With DFT-r2SCAN, we obtain for orthorhombic La$_3$Zn$_2$In in Cmmm a reflectance at 450 nm of 60 %, a reflectance at 550 nm of 61 %, a reflectance at 633 nm of 59 % and a reflectance at 650 nm of 59 %.
Calculations on orthorhombic Ca$_2$IrSi$_3$ in Fmmm with DFT-r2SCAN yield a reflectance at 450 nm of 37 %, a reflectance at 550 nm of 45 %, a reflectance at 633 nm of 47 % and a reflectance at 650 nm of 48 %.
Calculations on MnCoZn in I4mm with DFT-r2SCAN yield a reflectance at 450 nm of 49 %, a reflectance at 550 nm of 50 %, a reflectance at 633 nm of 46 % and a reflectance at 650 nm of 43 %.
With DFT-r2SCAN, we obtain for trigonal SrPdSbO$_6$ in P312 a reflectance at 450 nm of 20 %, a reflectance at 550 nm of 15 %, a reflectance at 633 nm of 13 % and a reflectance at 650 nm of 13 %.
Calculations on orthorhombic Pd$_4$AuAl in Cmmm with DFT-r2SCAN yield a reflectance at 450 nm of 53 %, a reflectance at 550 nm of 58 %, a reflectance at 633 nm of 62 % and a reflectance at 650 nm of 63 %.
Calculations on monoclinic Nb$_2$Pd$_6$Pt in C2/m with DFT-r2SCAN yield a reflectance at 450 nm of 57 %, a reflectance at 550 nm of 58 %, a reflectance at 633 nm of 57 % and a reflectance at 650 nm of 58 %.
With DFT-r2SCAN, we obtain for rutile-type tantalum dioxide a reflectance at 450 nm of 36 %, a reflectance at 550 nm of 36 %, a reflectance at 633 nm of 36 % and a reflectance at 650 nm of 36 %.
Calculations on tetragonal MgPd$_2$Ag in P4/mmm with DFT-r2SCAN yield a reflectance at 450 nm of 55 %, a reflectance at 550 nm of 59 %, a reflectance at 633 nm of 58 % and a reflectance at 650 nm of 58 %.
With r2SCAN+rVV10, we obtain for tetragonal Ba$_4$ZnGa in P4/mmm a reflectance at 450 nm of 44 %, a reflectance at 550 nm of 56 %, a reflectance at 633 nm of 55 % and a reflectance at 650 nm of 54 %.
Calculations on tetragonal Ti$_2$WRh$_9$ in P4/mmm with DFT-r2SCAN yield a reflectance at 450 nm of 72 %, a reflectance at 550 nm of 65 %, a reflectance at 633 nm of 65 % and a reflectance at 650 nm of 65 %.
Calculations on Pd8AuGa2 in C2/m with DFT-r2SCAN yield a reflectance at 450 nm of 54 %, a reflectance at 550 nm of 60 %, a reflectance at 633 nm of 63 % and a reflectance at 650 nm of 64 %.
With DFT-r2SCAN, we obtain for monoclinic AgZn$_8$Ga$_2$ in C2/m a reflectance at 450 nm of 82 %, a reflectance at 550 nm of 81 %, a reflectance at 633 nm of 79 % and a reflectance at 650 nm of 78 %.
Calculations on hexagonal MgAgGa in P-6m2 with DFT-r2SCAN yield a reflectance at 450 nm of 79 %, a reflectance at 550 nm of 73 %, a reflectance at 633 nm of 66 % and a reflectance at 650 nm of 64 %.
With DFT-r2SCAN, we obtain for orthorhombic BaSrPd$_2$Tl$_4$ in Amm2 a reflectance at 450 nm of 54 %, a reflectance at 550 nm of 55 %, a reflectance at 633 nm of 53 % and a reflectance at 650 nm of 53 %.
Calculations on orthorhombic Sc$_4$AuCSb in Cmcm with DFT-r2SCAN yield a reflectance at 450 nm of 43 %, a reflectance at 550 nm of 44 %, a reflectance at 633 nm of 40 % and a reflectance at 650 nm of 40 %.
Calculations on tetragonal Ca$_5$InSn$_4$ in P4/mmm with DFT-r2SCAN yield a reflectance at 450 nm of 40 %, a reflectance at 550 nm of 58 %, a reflectance at 633 nm of 66 % and a reflectance at 650 nm of 68 %.
Calculations on rhombohedral Ag$_{12}$TeO$_7$ in R-3 with DFT-r2SCAN yield a reflectance at 450 nm of 30 %, a reflectance at 550 nm of 30 %, a reflectance at 633 nm of 26 % and a reflectance at 650 nm of 26 %.
With DFT-r2SCAN, we obtain for orthorhombic La$_2$NiAu in Pmn2$_1$ a reflectance at 450 nm of 55 %, a reflectance at 550 nm of 56 %, a reflectance at 633 nm of 61 % and a reflectance at 650 nm of 61 %.
Calculations on MgRh2Zn3 in P21/m with DFT-r2SCAN yield a reflectance at 450 nm of 47 %, a reflectance at 550 nm of 57 %, a reflectance at 633 nm of 59 % and a reflectance at 650 nm of 59 %.
With DFT-r2SCAN, we obtain for Zr5AsP4 in Immm a reflectance at 450 nm of 40 %, a reflectance at 550 nm of 37 %, a reflectance at 633 nm of 39 % and a reflectance at 650 nm of 41 %.
With DFT-r2SCAN, we obtain for Nb2Pt9Zn in P4/mmm a reflectance at 450 nm of 62 %, a reflectance at 550 nm of 60 %, a reflectance at 633 nm of 59 % and a reflectance at 650 nm of 59 %.
Calculations on tetragonal La$_2$Rh$_4$GaP$_3$ in P-4m2 with DFT-r2SCAN yield a reflectance at 450 nm of 43 %, a reflectance at 550 nm of 41 %, a reflectance at 633 nm of 50 % and a reflectance at 650 nm of 50 %.
Calculations on Y2Pd2In in Immm with DFT-r2SCAN yield a reflectance at 450 nm of 38 %, a reflectance at 550 nm of 50 %, a reflectance at 633 nm of 58 % and a reflectance at 650 nm of 59 %.
Calculations on Y3Ag4Ge2Si2 in Immm with DFT-r2SCAN yield a reflectance at 450 nm of 46 %, a reflectance at 550 nm of 47 %, a reflectance at 633 nm of 47 % and a reflectance at 650 nm of 47 %.